Calculated properties

Calculations on substitutional S on the vanadium site (site 2 of 3) in V₅Ba₅O₁₄ (space group #164) (1 in 5) with PBEsol yield a DOS near EF (about ±0.4 eV) of 0.277 states/eV per atom, a spin polarisation in the vicinity of the Fermi level of 21.23 %, a net spin magnetic moment per cell of 3.527 μ_B and a largest local magnetic moment (spin contribution) of 1.329 μ_B.
With r2SCAN, we obtain for substitutional Hg on the In site in InAu₃Pd (space group #15) (1 in 6) a DOS near EF (about ±0.4 eV) of 0.280 states/eV per atom.
With HSE12, we obtain for a neutral Mo monovacancy (next to 4 Mo and 12 V) in Mo₃V₈Hf (space group #156) (36-atom cell) a DOS near EF (about ±0.4 eV) of 0.614 states/eV per atom.
Calculations on NiPt₂HfSi₄ (space group #6) with vdW-DF2 yield a DOS near EF (about ±0.4 eV) of 0.358 states/eV per atom.
Calculations on substitutional Co on the Al site (site 5 of 7) in Al₄W (space group #1) (1 in 24) with HISS yield a DOS near EF (about ±0.4 eV) of 0.186 states/eV per atom.
With WC, we obtain for Au a DOS near EF (about ±0.4 eV) of 0.322 states/eV per atom.
Calculations on substitutional Pb on the In site (site 1 of 2) in In₃Ca₂ (space group #43) (1 in 18) with mBEEF yield a DOS near EF (about ±0.4 eV) of 0.425 states/eV per atom.
Calculations on Al₈LaMg₃ (space group #156) with LDA yield a DOS near EF (about ±0.4 eV) of 0.409 states/eV per atom.
Calculations on Al substituting for As (site 2 of 3) in La2Co3CuAs4 (space group P-4m2) (25% Al) with PBEsol yield a DOS near EF (about ±0.4 eV) of 0.756 states/eV per atom, a spin polarisation in the vicinity of the Fermi level of -14.02 %, a net spin magnetic moment per cell of 0.708 μ_B and a largest local magnetic moment (spin contribution) of 0.670 μ_B.
Calculations on Ni substituting for Co in CoS (space group P-3m1) (1 in 18) with BLYP yield a DOS near EF (about ±0.4 eV) of 0.779 states/eV per atom.
Calculations on Ca6MgGa (space group C2/m) with mBEEF yield a DOS near EF (about ±0.4 eV) of 0.722 states/eV per atom.
With HSE06, we obtain for Cr₂ZnTe₄ (space group #227) a DOS near EF (about ±0.4 eV) of 0.063 states/eV per atom, a spin polarisation in the vicinity of the Fermi level of 87.22 % and a largest local magnetic moment (spin contribution) of 3.377 μ_B.
With r2SCAN, we obtain for CuPd₂Sr₂Ge₃ (space group #6) a DOS near EF (about ±0.4 eV) of 0.499 states/eV per atom.
Calculations on SnNiLa₃ (space group #194) with HSE06 yield a DOS near EF (about ±0.4 eV) of 0.802 states/eV per atom.
With PBEsol, we obtain for CrTi₈WC₁₀ (space group #12) a DOS near EF (about ±0.4 eV) of 0.299 states/eV per atom, a spin polarisation in the vicinity of the Fermi level of 10.64 % and a largest local magnetic moment (spin contribution) of 0.849 μ_B.
With HSE06, we obtain for a neutral Hf-on-Ta antisite in TaTiHf₂N (space group #123) (30-atom cell) a DOS near EF (about ±0.4 eV) of 0.508 states/eV per atom.
With PBEsol, we obtain for SnZnY (space group #194) a DOS near EF (about ±0.4 eV) of 0.208 states/eV per atom.
With HSE06, we obtain for substitutional W on the Nb site (next to 8 Mn and 6 Nb) in RuMn₂Nb₃ (space group #123) (1 in 12) a DOS near EF (about ±0.4 eV) of 0.439 states/eV per atom.
Calculations on substitutional Mn on the Si site in Nb₃Si₂ (space group #127) (1 in 12) with r²SCAN+rVV10 yield a DOS near EF (about ±0.4 eV) of 0.516 states/eV per atom, a spin polarisation in the vicinity of the Fermi level of -11.05 %, a net spin magnetic moment per cell of 2.442 μ_B and a largest local magnetic moment (spin contribution) of 2.961 μ_B.
With r2SCAN, we obtain for In₃Au₂ (space group #164) a DOS near EF (about ±0.4 eV) of 0.353 states/eV per atom.
With r²SCAN+rVV10, we obtain for substitutional Pb on the In site in In₃Pd₂Sc₃ (space group #189) (1 in 9) a DOS near EF (about ±0.4 eV) of 0.533 states/eV per atom.
Calculations on a neutral Sn interstitial in Pt₂SnTiSe₈ (space group #12) (24-atom cell) with HSE12s yield a DOS near EF (about ±0.4 eV) of 0.216 states/eV per atom.
Calculations on PdLaSi (space group #43) with BEEF-vdW yield a DOS near EF (about ±0.4 eV) of 0.666 states/eV per atom.
With rev-vdW-DF2, we obtain for a neutral Mg-on-Sn antisite in Sn₂InMg₇ (space group #139) (30-atom cell) a DOS near EF (about ±0.4 eV) of 0.322 states/eV per atom.